DFT results

α-cristobalite SiO2(101) with 4.9 single silanols per nm², band of the Si-O stretch of OH bonded to Si (mixed with the motion of the slab's own bonds; the lower in wavenumber of 2 such; one mode per cell) at the reacting site before the step Hf-O-H* + SiMe3(NMe2) → Hf-O-SiMe3* + HNMe2 (earlier: HfCl4 binds at O-H and loses Cl as HCl, then H2O replaces the grafted group's Cl with OH, releasing HCl (three times)), 1.6 nm² cell by rev-vdW-DF2 => average bond length for the stretching mode 1.643 Å